[r2SCAN] quartz (silica) (P3₂21), phosphorus–vacancy complex (P_{Si}–Va_{Si}), net spin 0 μB at charge -1 and 1 μB at charge -2 (remark: a lower electronic state was found; one charge is never the lowest (negative U); one vibration describes it poorly; from an extrapolated curve; such values missed their lab check): S (q = -2, from the q = -1 geometry) = 190
[DD-r2SCAN] bixbyite indium(III) oxide, substitutional nitrogen impurity at the oxygen site, net spin 0 μB at charge +1 and 1 μB at charge 0 (remark: one charge is never the lowest (negative U); a lower electronic state was found; one vibration describes it poorly; such values missed their lab check): S (q = +1, from the q = 0 geometry) = 34, effective phonon energy ħΩ in charge state +1, along the +1/0 configuration coordinate = 58 meV, effective phonon energy ħΩ in charge state 0, along the +1/0 configuration coordinate = 38 meV